Computed values

NaBaMnCl6 (C2, #5) / r2SCAN+U+rVV10 / average electron effective mass 7.10 m_e
KCaCuF6 (Imma, #74) / r²SCAN / E_above_hull 26 meV/atom / E_coh per atom 4.20 eV/atom / mass density 3.26 g/cm3